Task: estimate the r2SCAN result for monoclinic B4 Co2 Ni1 Pt1 (No. 8).
Answer: average bond length from Ni to its 7 closest atoms 2.205 angstrom and average bond length from Pt to its 7 closest atoms 2.245 angstrom